Simulation summary

Compound	Space group	System	Theory	Remark	Result
(0001) face of α-quartz (SiO2) carrying 9.7 geminal silanol groups per square nanometre	-	ordered monolayer of the silanetriol C7H10O3Si (O-H* + R-Si(OH)3 → O-Si(OH)2R* + H2O, R = benzyl), 4.87 molecules per nm², 2 per cell	r²SCAN+rVV10 on rev-vdW-DF2 geometries	not checked against measurements; the silanes aren't cross-linked; includes a rearrangement of the surface	reaction energy per molecule (from the uncoated surface and the gas, negative if favourable) -0.79 eV
amorphous Ga-Zn oxide (Ga:Zn = 1:1)	-	O atom (bonded to 2 Ga and 1 Zn; 2.82 Å from the defect) at an O vacancy holding two H (charge +2; as one H on metal and a hydroxyl; the missing O was bonded to 1 Ga and 2 Zn; nearest metals Ga at 1.7 Å, Zn at 2.1 Å, Zn at 2.1 Å, Zn at 2.9 Å and Zn at 3.8 Å)	HSE06 on r²SCAN geometries	such values missed their lab check; a learned potential made the glass	quadrupole coupling C_Q of ¹⁷O 5.40 MHz
Cr-doped wurtzite GaN with Cr on 4.17% of cation sites	-	stress-free, one quasi-random Ga46Cr2N48 cell, uniform polarization reversal through the layered hexagonal structure	r²SCAN+rVV10	-	volume per cation site (at the transition state) 22.16 Å³; c/a ratio (at the transition state) 1.409; computed band gap (at the transition state) 1.1 eV
a single Au adatom on Cu(110) under 1.5% of biaxial tension	-	-	transition-state theory on RPBE with r²SCAN+rVV10's prefactor	not checked against measurements	rate per path of hopping in the easiest direction (25 °C) 4.5e+06 s⁻¹; rate per path of hopping in the easiest direction (100 °C) 5.7e+07 s⁻¹; rate per path of hopping in the easiest direction (250 °C) 1e+09 s⁻¹; rate per path of hopping in the easiest direction (400 °C) 5.2e+09 s⁻¹
Pd_Ru substitutional defect in the outermost plane of the stepped Ru(10-15) facet	-	-	rev-vdW-DF2	-	height of Pd above the clean surface's top atoms 0.16 Å; displacement of Pd from the lattice site 0.16 Å; distance from Pd to the nearest Ru 2.66 Å; Bader charge of Pd -0.27 e; largest displacement of a host atom 0.07 Å
OsAl	Pm-3m	free-standing (110) slab, 0.21 nm thick,, 1 atomic layer, 300 K, current along [001]	RPBE on rescaled r²SCAN geometries	not checked against measurements; the relaxation wasn't fully converged	ballistic conductance per width 4.08 G₀/nm; ballistic conductance per cross-sectional area 1.47 ×10¹⁵ S/m²; ratio to the bulk's ballistic conductance per area 1.20; ratio to the bulk's conductivity (at the same constant relaxation time) 0.795; share of the ballistic conductance in the majority spin channel 43 %
β-phase Si3N4 (0001) surface functionalized with NH2 at 6.0 groups/nm² and NH at 6.0 groups/nm²	-	etch step (*N)2(*NH)SiF + HCl(g) + NH3(g) → (*N)2SiClF···*NH2 + NH3(g) (HCl adding across the Si-N back bond (to *NH), with NH3 as the proton's relay), 1.50 nm² cell	transition-state theory on HSE06-D3(BJ)//r²SCAN+rVV10 with a ωB97M-V cluster correction	r2SCAN+rVV10 missed its lab check on barriers; a higher saddle may lie on the way; a proton is already shared or passed in the adsorbed state; the saddle covers only a later part of the step	log10 of the rate constant of crossing the barrier in s⁻¹ (from the adsorbed state, 25 °C) -36.0; log10 of the rate constant of crossing the barrier in s⁻¹ (from the adsorbed state, 250 °C) -15.1; log10 of the rate constant of crossing the barrier in s⁻¹ (from the adsorbed state, 600 °C) -4.0
baddeleyite-type HfO2	-	C_O-Si_Hf complex, on the O site with 4 Hf neighbours at a mean 2.20 Å, net spin 0 μB at charge 0 and 1 μB at charge -1	r²SCAN	it has rearranged away from the named sites; one charge is never the lowest (negative U); a lower electronic state was found; one vibration describes it poorly; the host also self-traps holes; such barriers missed their lab check, and real ones can be far lower	classical capture barrier from the configuration-coordinate curves (hole capture at charge -1) 0.16 eV
HfSi2	Cmcm	isolated [001] wire in vacuum, 0.82 nm in diameter,, 12 atoms per repeat, as Hf4Si8, 300 K, current along the wire	RPBE on rescaled r²SCAN geometries	not checked against measurements; functionals differ widely on its moments; another spin state competes	ballistic conductance 3.07 G₀; ballistic conductance per cross-sectional area 0.437 ×10¹⁵ S/m²; ratio to the bulk's ballistic conductance per area 1.02; ratio to the bulk's conductivity (at the same constant relaxation time) 0.545; share of the ballistic conductance in the majority spin channel 66 %
diamond cubic Si	Fd-3m	S on Si's site next to interstitial N, charge 0, Cs symmetry	r²SCAN	may depend on the cell's size and k-points	mean distance from N to 3 Si neighbours (for the defect's N) 1.738 Å; mean distance from S to 3 Si neighbours (for the defect's S) 2.328 Å; net spin moment 1 μB
amorphous InGaZnO_x (In/Ga/Zn molar ratio 3/2/1)	-	O atom (bonded to 2 In and 1 Ga; to 1 In and 2 Ga without the defect; 1.61 Å from the defect) at an O vacancy with one H 6.8 Å away (charge +1; as H on metal; the missing O was bonded to 2 In, 1 Ga and 1 Zn; the metals nearest to the vacant site are Zn at 1.9 Å, In at 1.9 Å, Ga at 2.3 Å, In at 2.5 Å and In at 3.4 Å)	r²SCAN	not checked against measurements; a learned potential made the glass; includes a lasting rearrangement of the glass; without the cell's charged background, about 0.2 eV higher per unit of positive charge; with the core hole its sign may differ	initial-state O 1s binding-energy shift (relative to its element's mean in the defect-free film) -0.33 eV; initial-state O 1s binding-energy shift (relative to the same atom without the defect) 0.17 eV
amorphous In-Ga oxide (In:Ga = 2:1)	-	O atom (bonded to 2 In and 2 Ga; 3.82 Å from the defect) at interstitial H (charge +1; as a hydroxyl; nearest metals In at 2.5 Å, In at 2.7 Å, Ga at 2.7 Å, In at 2.7 Å and In at 2.9 Å)	r²SCAN	not checked against measurements; a learned potential made the glass; without the cell's charged background, about 0.2 eV higher per unit of positive charge; with the core hole its sign may differ	initial-state O 1s binding-energy shift (relative to its element's mean in the defect-free film) 0.42 eV; initial-state O 1s binding-energy shift (relative to the same atom without the defect) 0.20 eV
hydroxylated (010) surface of β-Ga2O3 with OH densities of 5.8 nm⁻² (terminal) and 5.8 nm⁻² (bridging)	-	Cl atom (in Cl3Zr; bonded to Zr; one of 2 alike) of the adsorbed product of the step O-H* + ZrCl4 → O-ZrCl3* + HCl, coverage 0.73 per nm²	r²SCAN+rVV10	the product may have lower forms	bond length Cl-Zr 2.42 Å; height above the adsorbate-free surface's top heavy atom 1.2 Å
bare (111)-oriented platinum surface	-	ordered monolayer of the thiol C12H23F3S (R-SH → RS* + ½ H2, R = 12,12,12-trifluorododecyl), 3.75 molecules per nm², 1 per cell	rev-vdW-DF2	-	number of gauche bonds in the tails 0 per cell; mean number of bonds to the surface 3 per molecule; mean bond length from the molecule's S to the surface's Pt 2.51 Å
clean (111)-oriented Cu2O surface	-	C atom (bonded to H and 2 C) of intact adsorbed acetylacetone (enol), coverage 0.81 per nm²	PBEsol ΔSCF on r²SCAN+rVV10 geometries	not checked against measurements; another termination may be more stable; the surface is metastable, as it has a lower form; includes a rearrangement of the slab; less sure, as electrons probably drifted into a level that the hole pulls down	core-level C 1s binding-energy shift (relative to C bonded to H and 2 C in gaseous Hacac) -0.07 eV
amorphous Ga-Zn oxide (Ga:Zn = 2:1)	-	Ga atom (neighbours O at 1.85, 1.88, 1.89, 1.97 and 2.04 Å; nearest metal Zn at 2.85 Å; 3.62 Å from the defect) at an O vacancy (charge +1; the missing O was bonded to 2 Ga and 1 Zn; nearest metals Ga at 1.6 Å, Zn at 1.8 Å, Ga at 3.1 Å, Zn at 3.3 Å and Ga at 3.5 Å)	HSE06 on r²SCAN geometries	a learned potential made the glass; this form is never the stable one in HSE06	net s spin on the atom (in its PAW sphere) 0.002 electrons; net p spin on the atom (in its PAW sphere) 0.001 electrons; net d spin on the atom (in its PAW sphere) 0.001 electrons
amorphous In-Ga-Zn oxide (In:Ga:Zn = 3:1:2)	-	O atom (bonded to 3 In and 1 Ga; to 2 In and 1 Ga without the defect; 2.97 Å from the defect) at an O vacancy with one H 2.3 Å away (charge -1; as H on metal; the missing O was bonded to 3 In and 1 Ga; the metals nearest to the vacant site are Ga at 1.8 Å, In at 2.1 Å, In at 2.3 Å, In at 2.7 Å and Zn at 3.0 Å)	LAK on r²SCAN geometries	such values missed their lab check; a learned potential made the glass; the structure isn't a minimum in HSE06; it may ionize in a larger cell; metals trap two of the electrons, and in HSE06 such forms are almost never as stable as charge +1	quadrupole coupling C_Q of ¹⁷O 2.50 MHz
amorphous InGaZnO_x (In/Ga/Zn molar ratio 2/1/1)	-	hydroxyl's H at an O vacancy holding two H (charge +2)	LAK on r²SCAN geometries	such values missed their lab check, which had only other elements; a learned potential made the glass; some sites include a lasting rearrangement of the glass	size of the quadrupole coupling C_Q of ²H (mean over 8 sites) 0.238 MHz; size of the quadrupole coupling C_Q of ²H (lowest of 8 sites) 0.174 MHz; size of the quadrupole coupling C_Q of ²H (highest of 8 sites) 0.291 MHz; scatter (1σ) of the size of the quadrupole coupling C_Q of ²H (over 8 sites) 0.043 MHz
adsorbed AlCl3I on the Al/Cu-terminated (001) facet of the η2 phase of CuAl (lattice parameters a > c > b)	-	-	optB88-vdW//rev-vdW-DF2	the same calculation in rev-vdW-DF2 missed its lab check; some starts fell apart, so it may be short-lived	formation energy (against Al(s), HCl(g), HI(g) and H2(g)) -7.21 eV
baddeleyite (ZrO2)	-	Cl_O-Y_Zr complex, charge -1, spin 1/2, on the O site with 3 Zr at a mean 2.09 Å, about C1 symmetry, nucleus: Zr with 7 O at 2.06 to 2.29 Å, 5.56 Å from the atom with the most spin	DD-PBE0 on HSE06 geometries	not checked against measurements	quadrupole coupling eQVzz/h of ⁹¹Zr -25.7 MHz
rearranged fluorinated h-La2O3(0001) (with F) with 1.7 nm⁻² of O each swapped for 2 F	-	removal of one surface atom as LaF3(g), 1.20 nm² cell	r²SCAN+rVV10	not checked against measurements; an upper bound	removal energy (at the easiest site found, with any ligands taken from the surface) 5.69 eV
wurtzite AlN	-	S_N-Zr_Al complex, charge 0, spin 1, about C3v symmetry	DD-PBE0 on HSE06 geometries	-	net spin on all the Al atoms 0.43 electrons; net spin on all the N atoms 0.39 electrons; net spin on all the S atoms 0.14 electrons; net spin on all the Zr atoms 1.04 electrons
wurtzite ZnO	P63mc	Cu on Zn's site next to a vacancy of Zn, net spin 3 μB at charge 0 and 2 μB at charge -1	r²SCAN	-	mass-weighted displacement ΔQ between the charge states (0/-1) 0.87 amu^½ Å; largest displacement of an atom between the charge states (0/-1) 0.08 Å
bare Ag(111)	-	ordered monolayer of the carboxylic acid C12H22O2 (R-COOH → RCOO* + ½ H2, R = undec-10-enyl), 3.97 molecules per nm², 2 per cell	rev-vdW-DF2	-	number of gauche bonds in the tails 0 per cell; mean number of bonds to the surface 2.5 per molecule; mean bond length from the molecule's O to the surface's Ag 2.33 Å